Computed values

Compound  Symmetry  Case  Method  Result
trigonal Hg₃SSe₂  No. 156  -  r2SCAN meta-GGA  lattice constant a 4.310 Å; lattice constant c 21.17 Å; density 7.720 g/cm³; mean distance to the nearest neighbour 2.629 Å; shortest distance from Hg to its first shell of neighbours 2.571 Å; longest distance from Hg to its first shell of neighbours 2.695 Å
monoclinic PbSn₂ZnS₄  No. 8  (100)-plane biaxial strain: +1.5%  r2SCAN meta-GGA  lattice constant a 15.24 Å; lattice constant b 4.030 Å; lattice constant c 7.000 Å; density 5.093 g/cm³; mean distance to the nearest neighbour 2.487 Å; shortest distance from Pb to its first shell of neighbours 2.734 Å
rhombohedral Cd₂Be₂S₃Se  No. 160  [11̄00] axis strained uniaxially by -1%  r2SCAN meta-GGA  lattice constant a 3.794 Å; lattice constant c 38.77 Å; density 4.278 g/cm³; mean distance to the nearest neighbour 2.283 Å; shortest distance from Se to its first shell of neighbours 2.210 Å; longest distance from Se to its first shell of neighbours 2.319 Å
orthorhombic ScSbO₄  No. 65  -  r2SCAN meta-GGA  lattice constant a 6.612 Å; lattice constant b 6.887 Å; lattice constant c 3.138 Å; density 5.362 g/cm³; mean distance to the nearest neighbour 1.996 Å; shortest distance from O to its first shell of neighbours 1.948 Å